{"compound": "CsTlTaCl6", "space_group": "#156", "method": "LDA", "density of states within about 0.4 eV of the Fermi level [states/eV per atom]": 0.674}
{"compound": "Cu3Sn", "system": "slab cut parallel to the (001) plane, thickness of about 10 Å, with substitution of the outermost Sn by Al", "method": "optB88-vdW", "calculated band gap [eV]": 0.0}
{"compound": "AgNCO", "space_group": "P21/m", "system": "S substituting for O, 1 in 8", "method": "r2SCAN+D3(BJ)", "remark": "doubtful", "lattice constant a [Å]": 3.950}
{"compound": "PdIn3", "space_group": "#63", "method": "N12", "remark": "doubtful: it relaxed to a cell whose proportions differ from the given one's by over 8%", "energy of formation [eV per atom]": -0.3}